rutile SnO2, point defect In_Sn, charge +1, spin 1, about C2v symmetry, nucleus: Sn with 6 O at 2.04 to 2.07 Å, 4.76 Å from the atom with the most spin, mean of 2 alike | r2SCAN on HSE06 geometries (remark: the isotropic part lacks core polarization) | ¹¹⁹Sn isotropic hyperfine parameter 9.64 MHz | A_dip(¹¹⁹Sn) (A∥ = A_iso + 2A_dip) 0.17 MHz